| Compound | Space group | System | Functional | Remark | Result |
|---|---|---|---|---|---|
| In2GaAl3Sb6 | Pm | neutral Ga-on-In antisite (site 1 of 2), 24-atom cell, from the pure elements | DFT (PBEsol) | - | E_f -0.07 eV |
| Rb4O8ICl3 | Imm2 | - | HSE06 hybrid DFT | - | calculated band gap 3.24 eV |
| YRh2Pt | C2/m | - | r²SCAN+SOC | - | electronic density of states near the Fermi level (within about 0.4 eV) 0.656 states/eV per atom |
| TiPdNiSn | F-43m | neutral Ni_Pd, 32-atom simulation cell | PBEsol+DMFT | - | long-time d-shell moment in the paramagnet (maximum over sites) 0.157 μB; max. instantaneous d moment 1.633 μB |
| TaV2Ge6(001) surface | C222 | film thickness 19.8 Å | DFT (PBEsol) | - | net magnetic moment μ 0.11 μ_B/atom |
| skippenite (Bi2Se2Te) | - | Pt_Bi, 1 out of 14 | r²SCAN+D3(BJ) | - | a 4.208 angstrom; unit cell dimension c 29.55 angstrom; avg. dopant–NN distance (6 neighbors) 2.674 angstrom; relative change in volume per atom -2.553 % |
| BeZnS2(010) surface | Pmn2_1 | film thickness 14.5 Å | HSE12s | - | ionization potential (IP) 6.71 eV |
| Cs4CaF5 | I4/m | neutral Ca interstitial, 30-atom cell, from the pure elements | SCAN+rVV10 | doubtful: it includes the strain energy of another functional's geometry | E_f 2.29 eV |